Simulation summary

Pu2C3-type La<sub>2</sub>C<sub>3</sub>, neutral vacancy on the carbon sublattice, 40-atom cell by r²SCAN → density of states within about 0.4 eV of the Fermi level 0.514 states/eV per atom
ZrN (P63/mmc), Hf substituting for Zr, 12.5% Hf by PBEsol → density of states within about 0.4 eV of the Fermi level 0.265 states/eV per atom
SnGeS<sub>2</sub>TeSe, atomically thin sheet by rev-vdW-DF2 → density of states within about 0.4 eV of the Fermi level 0.305 states/eV per atom
MoB<sub>2</sub> (P6<sub>3</sub>/mmc, No. 194), neutral vacancy on the boron sublattice (site 2 of 3), 48-atom cell by LDA → density of states within about 0.4 eV of the Fermi level 0.300 states/eV per atom
ReMo2WS8 (Pmm2, No. 25), indium atom occupying a molybdenum lattice site (site 1 of 2), 1 of 4 replaced by r²SCAN+D3(BJ) (remark: doubtful) → density of states within about 0.4 eV of the Fermi level 0.179 states/eV per atom
NaAg<sub>3</sub>F<sub>4</sub> (Pm-3m, No. 221) by PBE+rVV10L (remark: doubtful) → density of states within about 0.4 eV of the Fermi level 0.096 states/eV per atom
Si<sub>2</sub>CGe (R3m, No. 160), neutral carbon-on-germanium antisite, under +0.5% of biaxial strain in the (0001) plane (on the ordered crystal's own axes), 28-atom cell by LDA → density of states within about 0.4 eV of the Fermi level 0.179 states/eV per atom
CoNi<sub>3</sub>Si<sub>8</sub> (Pmmm, No. 47) by LDA → density of states within about 0.4 eV of the Fermi level 0.211 states/eV per atom
KCd<sub>13</sub> (Fm-3c, No. 226) by r²SCAN (remark: doubtful: the k-mesh, or the interpolation on it, may be too coarse) → density of states within about 0.4 eV of the Fermi level 0.206 states/eV per atom
TiMoS<sub>2</sub>Se<sub>2</sub> (P3m1, No. 156), neutral selenium-on-sulfur antisite (site 4 of 4), 36-atom cell by LDA → density of states within about 0.4 eV of the Fermi level 0.280 states/eV per atom
Co2Pd (Immm) by PBEsol → density of states within about 0.4 eV of the Fermi level 1.056 states/eV per atom, spin polarisation near the Fermi level -71.01 %, largest spin moment on one atom 1.846 μB
Hf<sub>4</sub>C<sub>3</sub>N (Pm-3m, No. 221), neutral vacancy on the hafnium sublattice (next to 6 C), 32-atom cell by PBEsol → density of states within about 0.4 eV of the Fermi level 0.249 states/eV per atom
LiTi3Se6 (P-3m1), neutral N interstitial, 30-atom cell by PBE+D3(BJ) (remark: doubtful) → density of states within about 0.4 eV of the Fermi level 0.327 states/eV per atom
NiFePdCo (P31m) by PBE → density of states within about 0.4 eV of the Fermi level 1.034 states/eV per atom, spin polarisation near the Fermi level -67.16 %, largest spin moment on one atom 2.930 μB, energy of mixing from NiFe2Co and NiPd2Co in the P-6m2 structure -31.00 meV/atom
NbMoN<sub>2</sub> (P-6m2, No. 187), neutral interstitial carbon, 36-atom cell by PBE → density of states within about 0.4 eV of the Fermi level 0.447 states/eV per atom
Ga<sub>3</sub>AlN<sub>3</sub>As (P3m1, No. 156), neutral vacancy on the nitrogen sublattice (site 3 of 3), 32-atom cell by WC → density of states within about 0.4 eV of the Fermi level 0.192 states/eV per atom